Computed values

When gaseous MgEt(NH2) (name: amido(ethyl)magnesium) is calculated with G0W0@ωB97X-D3(BJ)//ωB97X-D3(BJ), the ionisation energy of occupied level 1, counted from the highest, degenerate levels grouped is 8.8 eV. When bond scission in Mo(NH₂)(CO)₄* to give Mo(CO)₄* and NH₂* on a β-Mo₂N(001) slab terminated by Mo and N atoms is calculated with r2SCAN+rVV10//rev-vdW-DF2 (remark: this method puts whole depositions too far uphill; a ligand is bound by another atom than usual; a bond is so stretched that an adsorbate may be little more than its pieces), the reaction energy for separately adsorbed reactants and products is 0.45 eV. We ran transition-state theory on r2SCAN+rVV10 on the etch step (*O)3SiF + CF4(g) → (*O)2SiF2 + *OCF3 (CF4 breaking the Si-O back bond) on a-SiO₂ surface with OH coverage of 4.1 nm⁻² (Si site, starting coordination 1 F (1.58 Å) + 3 O (1.60, 1.61, 1.63 Å), rupture of the 1.63 Å bond, lateral cell area 1.45 nm²) (remark: this method missed its lab check on barriers; one patch of a glass that a learned potential made; one site of one small amorphous model; the reference surface relaxed to a lower form; the surface is metastable, as it has a lower form) and found that its decadic logarithm of the barrier-crossing frequency per vacant site in s⁻¹ from the gas at 1 Torr and 25 °C is -43.3, its decadic logarithm of the barrier-crossing frequency per vacant site in s⁻¹ from the gas at 1 Torr and 250 °C is -23.7, its decadic logarithm of the barrier-crossing frequency per vacant site in s⁻¹ from the gas at 1 Torr and 600 °C is -13.1, its log base 10 of the per-second reaction rate constant of the adsorbed species at 25 °C is -38.8, its log base 10 of the per-second reaction rate constant of the adsorbed species at 250 °C is -17.0 and its log base 10 of the per-second reaction rate constant of the adsorbed species at 600 °C is -5.4. When a 4-atom Re cluster on monolayer MoTe2 (lowest form found, unreacted with the surface) is calculated with rev-vdW-DF2 (remark: the same calculation in r2SCAN+rVV10 missed its lab check; an atom lies within the surface; includes the cost of raising sunken adatoms to the surface; rests on an intact structure that is metastable against reacting with the surface), the per-atom dissociation energy of the supported cluster into isolated adatoms is -0.39 eV and the single-atom removal energy, referenced to an isolated adatom on the surface is 1.10 eV. We ran PBEsol ΔSCF on r2SCAN+rVV10 geometries on a C atom (bonded to H, 2 C and Co; one of 5 alike) of intact adsorbed CoCp(CO)2 on CoSi₂(111) without adsorbates, its outer trilayer consisting of one Co plane between two Si planes (areal coverage of 0.91 per square nanometer) (remark: not checked against measurements; partly dissociated, with a bond stretched by over 18%) and found that its core-level C 1s binding-energy shift (relative to C bonded to H, 2 C and Co in gaseous CoCp(CO)2, after adding the adsorbate-free surface's work function) is -1.10 eV. We ran r²SCAN on a Ni-on-Si substitution in iridium monosilicide (IrSi) [Pnma, orthorhombic] and found that its Bader charge on Ni is 0.28 e, its local magnetic moment on Ni is 1.01 μB, its defect relaxation volume is -0.1 Å3, its minimum Ni-Ir distance is 2.53 angstrom and its minimum Ni-Si distance is 2.56 angstrom. We ran PBEsol on rescaled r2SCAN geometries on a free-standing 0.85 nm thick (110) film of AuAl2 [Fm-3m] (4 atomic layers) and found that its Fermi-level DOS per atom is 0.429 states/(eV atom). We ran HSE06 on a defect pair of a Zr-on-Y substitution and an Al-on-Y substitution in cubic yttrium sesquioxide (charge 0, spin 1/2, on the Y site with 6 O at a mean 2.28 Å and the Y site with 6 O at a mean 2.28 Å, about C1 symmetry, nucleus: O with 4 Y at 2.23 to 2.29 Å, 2.27 Å from the atom with the most spin) and found that its Fermi contact hyperfine coupling a_iso of ¹⁷O is -14.8 MHz, its A_dip(¹⁷O) (A∥ = A_iso + 2A_dip) is -3.52 MHz, its ¹⁷O nuclear quadrupole coupling e²Qq/h is -0.79 MHz, its nuclear quadrupole coupling asymmetry η is 0.58, its N↑ − N↓ in the atom's Voronoi cell is 0.065 electrons and its N_s↑ − N_s↓ in the atom's PAW sphere is 0.002 electrons. We ran r2SCAN+rVV10 on one F atom on free-standing graphene with a divacancy whose 4 rim atoms each carry one H (permeation TS) (remark: the highest hop lies on one face, not in the crossing) and found that its highest harmonic normal-mode frequency of the guest with all host atoms fixed is 229 cm-1 and its guest harmonic frequency ω (mode 2 in descending order, sheet held rigid) is 195 cm-1. When Be-doped SiGe (F-43m, 7.3×10²⁰ cm⁻³, 3.12% of Ge sites substituted) (non-SOC calculation, ordered alloy host at its undoped r2SCAN lattice constants, periodic neutral impurity array) is calculated with HSE06 on r2SCAN geometries (remark: this method missed its lab check), the calculated band gap change of the undoped host at the same hole concentration in a jellium background is -0.012 eV, the Drude effective mass of the pure host with as many valence-band holes on a homogeneous negative background is 0.345 m0 and the unscreened plasma frequency ħω_p (undoped host, same hole density, compensating jellium) is 2.42 eV. When an In atom (neighbours O at 2.11, 2.11, 2.18, 2.18, 2.19 and 2.27 Å; nearest metal Zn at 3.10 Å) in amorphous ternary oxide containing indium and zinc in a mole ratio of 1 to 2 (undefected host, quenched structure no. 3) is calculated with r²SCAN (remark: not checked against measurements; a learned potential made the glass), the In 1s binding energy shift in the initial-state approximation, relative to the In mean in the pristine film is -0.56 eV. When the band of the rock of CH3 bonded to Si (the highest in wavenumber of 3 such; one mode per cell) at the reacting site after the step O-H* + O-SiMe2(NMe2)* → (O)2SiMe2* + HNMe2 (earlier: SiMe2(NMe2)2 binds at O-H and loses NMe2 as HNMe2) on hydroxylated α-Al2O3(0001), with 15.3 bridging OH per nm² (1.4 nm² cell) is calculated with PBEsol (remark: such values missed their lab check in r2SCAN+rVV10; the product may have lower forms), the harmonic normal-mode frequency is 821 cm-1. When the intermediate in the aqueous cleavage of the Ge-Ge bond of Ge(GeH3)3-GeH3 (a cluster model of germanium) by water (helped by NH3) (3 further explicit waters, etchant at 1 mol/L, direct path with no adduct; at this point: with the bond broken and a new group on the center) is calculated with ωB97M-V/SMD//B3LYP-D4, the IAO atomic charge at the Ge centre is 0.42 e, the leaving-germanium IAO charge is -0.40 e and the Wiberg bond index of the newly formed Ge–O bond is 0.70. When Sc on Be's site in wurtzite BeO [P63mc] (with the pure elements as reservoirs) is calculated with HSE06 (remark: a hybrid suits this metal reservoir poorly; not checked against measurements), the defect formation energy at the valence band maximum (q = -3) is 29.92 eV. When 2H-stacked WSe₂ (P63/mmc) in which nitrogen substitutes for 1% of the selenium atoms (impurity density 3.2×10²⁰ cm⁻³) (non-SOC calculation, bulk layered phase, ordered array of charge-neutral dopants, undoped lattice constants from r2SCAN+rVV10) is calculated with LAK on r2SCAN+rVV10 geometries (remark: not checked against measurements; its carriers are neither clearly free nor bound; the valence band edge is ill-defined), the calculated mean energy of the minority-spin in-gap impurity band above the valence band maximum is 0.15 eV, the calculated E_min − E_V for the minority-spin impurity band in the band gap is 0.12 eV, the calculated upper edge of the minority-spin impurity band in the gap, measured from the valence band maximum is 0.22 eV, the occupation of the minority-spin impurity band in the band gap is 6 %, the N-projected weight of the in-gap impurity band (minority spin) is 11 % and the projection of the spin-down (minority) in-gap impurity band onto the atoms adjacent to N is 14 %. When Si-doped cubic SrTiO₃ (Pm-3m) with 6.25% of the Ti sites substituted (1.0×10²¹ cm⁻³) (non-SOC calculation, ordered array of neutral impurities, host at its undoped r2SCAN lattice constants) is calculated with r²SCAN (remark: not checked against measurements), the number of free charge carriers in the host bands per impurity atom is 0.00.